First-principles data

crystal; system; method; remark; harmonic frequency [cm-1]
hydroxylated α-cristobalite SiO2(101) (single silanols, 4.9 OH/nm²); "gain peak (mostly the O-H stretch of hydrogen-bonded OH bonded to Si; the higher in wavenumber of 2 such) in the infrared difference spectrum (after less before, reacting groups only, field normal to the surface, 20 cm-1 line width) of the step O-SiMe3* + Sn(NMe2)4 → O-Sn(NMe2)3* + SiMe3(NMe2) (earlier: SiMe3(NMe2) binds at O-H and loses NMe2 as HNMe2), lateral cell size 1.6 nm²"; r2SCAN+rVV10; "such values missed their lab check in r2SCAN+rVV10; the product may have lower forms"; 3216